Simulation summary

ordered In0.5Ga0.5Sb [P4/nmm, no. 129] was studied in OFR2, where its density of states within about 0.4 eV of the Fermi energy equals 0.388 states/eV per atom.